Simulation summary

Crystal; Space group; Method; E above hull [meV/atom]; E_coh [eV per atom]; Mass per unit volume [g/cm³]; ΔE_f with SOC [eV per atom]
strontium neptunium nitride (Sr2NpN3); Cmc2_1, no. 36; DFT (r2SCAN); 26; 4.97; 7.20; -1.264